{"formula": "CrVO4-type InPO4", "sg": "Cmcm", "case": "carriers: electrons", "xc": "HSE06", "HSE06 electron effective mass along the lightest direction [m₀]": 0.39, "effective mass m* of electrons along the axis of largest mass from the HSE06 hybrid functional [m₀]": 0.41, "assured m*_DOS,e (HSE06) [m₀]": 0.39, "HSE06 Fermi surface complexity factor for electrons": 1, "assured electron complexity factor (HSE06)": 1, "minimum vertical separation between the two lowest conduction bands near the CBM (HSE06, up to 5 eV) [eV]": 3.65}
{"formula": "BaTa2Se4", "sg": "Pbcm", "case": "carriers: electrons", "xc": "HSE06", "HSE06 electron effective mass along the lightest direction [m₀]": 0.54, "effective mass m* of electrons along the axis of largest mass from the HSE06 hybrid functional [m₀]": 2.95, "assured m*_DOS,e (HSE06) [m₀]": 1.75, "HSE06 Fermi surface complexity factor for electrons": 5.1, "assured electron complexity factor (HSE06)": 2.8, "min[E_CB2(k) − E_CB1(k)] for k near the CBM (HSE06) [eV]": 0.00}
{"formula": "Na3TeF", "sg": "Pm-3m", "case": "carriers: electrons", "xc": "HSE06", "HSE06 electron effective mass along the lightest direction [m₀]": 0.26, "effective mass m* of electrons along the axis of largest mass from the HSE06 hybrid functional [m₀]": 0.26, "m*_DOS,e (HSE06) [m₀]": 0.25, "assured m*_DOS,e (HSE06) [m₀]": 0.25, "HSE06 Fermi surface complexity factor for electrons": 0.9, "assured electron complexity factor (HSE06)": 0.9}
{"formula": "Ga5IrSi3O15", "sg": "P21/m", "case": "carriers: electrons", "xc": "HSE06", "HSE06 electron effective mass along the lightest direction [m₀]": 0.36, "effective mass m* of electrons along the axis of largest mass from the HSE06 hybrid functional [m₀]": 0.45, "assured m*_DOS,e (HSE06) [m₀]": 0.40, "HSE06 Fermi surface complexity factor for electrons": 1, "assured electron complexity factor (HSE06)": 1, "min[E_CB2(k) − E_CB1(k)] for k near the CBM (HSE06) [eV]": 0.86}
{"formula": "kotoite-type Cd3(BO3)2", "case": "carriers: electrons", "xc": "HSE06", "HSE06 electron effective mass along the lightest direction [m₀]": 0.37, "effective mass m* of electrons along the axis of largest mass from the HSE06 hybrid functional [m₀]": 0.42, "assured m*_DOS,e (HSE06) [m₀]": 0.39, "HSE06 Fermi surface complexity factor for electrons": 1, "assured electron complexity factor (HSE06)": 1, "min[E_CB2(k) − E_CB1(k)] for k near the CBM (HSE06) [eV]": 1.88}
{"formula": "Cd2BeTe3", "sg": "Cmc21", "case": "carriers: electrons", "xc": "HSE06", "HSE06 electron effective mass along the lightest direction [m₀]": 0.14, "effective mass m* of electrons along the axis of largest mass from the HSE06 hybrid functional [m₀]": 0.15, "assured m*_DOS,e (HSE06) [m₀]": 0.14, "HSE06 Fermi surface complexity factor for electrons": 0.9, "assured electron complexity factor (HSE06)": 0.9, "min[E_CB2(k) − E_CB1(k)] for k near the CBM (HSE06) [eV]": 0.09}
{"formula": "GeTe3O8", "sg": "Ia-3", "case": "carriers: electrons", "xc": "HSE06", "HSE06 electron effective mass along the lightest direction [m₀]": 1.14, "effective mass m* of electrons along the axis of largest mass from the HSE06 hybrid functional [m₀]": 1.14, "assured m*_DOS,e (HSE06) [m₀]": 1.06, "HSE06 Fermi surface complexity factor for electrons": 0.9, "assured electron complexity factor (HSE06)": 0.9, "min[E_CB2(k) − E_CB1(k)] for k near the CBM (HSE06) [eV]": 0.06}
{"formula": "NaCl-type MgSe", "case": "carriers: both", "xc": "HSE06", "HSE06 electron effective mass along the lightest direction [m₀]": 0.29, "effective mass m* of electrons along the axis of largest mass from the HSE06 hybrid functional [m₀]": 0.29, "assured m*_DOS,e (HSE06) [m₀]": 0.62, "HSE06 Fermi surface complexity factor for electrons": 3.1, "assured electron complexity factor (HSE06)": 3.1, "min[E_CB2(k) − E_CB1(k)] for k near the CBM (HSE06) [eV]": 2.1}